r²SCAN on HSE06 geometries gives the Sn_Si–N_Si pair in Si (charge 0, spin 1/2, about C3v symmetry, nucleus: Si with 4 Si at 2.35 to 2.37 Å, 7.63 Å from the atom with the most spin, mean of 3 alike) (remark: rough, as it's sensitive to the k-mesh; the isotropic part lacks core polarization) an A_iso(²⁹Si) of -10.7 MHz and a ²⁹Si anisotropic HFCC A_aniso (A∥ = A_iso + 2A_aniso) of -0.50 MHz.
r²SCAN on HSE06 geometries gives the point defect Sn_Si in β-Si₃N₄ in P6₃/m (charge -1, spin 1/2, about Cs symmetry, nucleus: Si with 4 N at 1.69 to 1.77 Å, 3.0 Å from the atom with the most spin, mean of 2 alike) (remark: this charge is never the stable one; the isotropic part lacks core polarization) an A_iso(²⁹Si) of -2.20 MHz and a ²⁹Si anisotropic HFCC A_aniso (A∥ = A_iso + 2A_aniso) of -0.93 MHz.
HSE06 hybrid DFT predicts that the point defect Nᵢ in 3C-SiC (3C polytype, charge 0, spin 1/2, about C2v symmetry, nucleus: Si with 4 C at 1.88 to 1.89 Å, 3.1 Å from the atom with the most spin, mean of 2 alike) (remark: the isotropic part lacks core polarization) has an A_iso(²⁹Si) of -5.36 MHz and a ²⁹Si anisotropic HFCC A_aniso (A∥ = A_iso + 2A_aniso) of -0.57 MHz.
DD-PBE0 on HSE06 geometries gives the V_O–P_Si pair in α-quartz SiO₂ in P3₂21 (charge 0, spin 1/2, about C1 symmetry, nucleus: Si with 3 O at 1.64 Å, with the most spin) (remark: the isotropic part lacks core polarization) an A_iso(²⁹Si) of -1009 MHz and a ²⁹Si anisotropic HFCC A_aniso (A∥ = A_iso + 2A_aniso) of -42.4 MHz.
r²SCAN on HSE06 geometries gives the Hᵢ–B_Ge pair in zinc-blende Si₀.₅Ge₀.₅ (an ordered alloy, charge -1, spin 1/2, about C3v symmetry, nucleus: Si with 4 Ge at 2.40 Å, 8.09 Å from the atom with the most spin, mean of 3 alike) (remark: this charge is never the stable one; probably depends on the cell's size; the isotropic part lacks core polarization) an A_iso(²⁹Si) of -20.0 MHz and a ²⁹Si anisotropic HFCC A_aniso (A∥ = A_iso + 2A_aniso) of -0.79 MHz.
DD-PBE0 on HSE06 geometries gives the point defect V_Si in sinoite (Si₂N₂O) (charge -1, spin 1/2, about C1 symmetry, nucleus: Si with 2 O at 1.66 to 1.81 Å and 3 N at 1.81 to 2.01 Å, part of the defect, 3.55 Å from the atom with the most spin) (remark: this charge is never the stable one; the isotropic part lacks core polarization) an A_iso(²⁹Si) of 0.32 MHz and a ²⁹Si anisotropic HFCC A_aniso (A∥ = A_iso + 2A_aniso) of -0.31 MHz.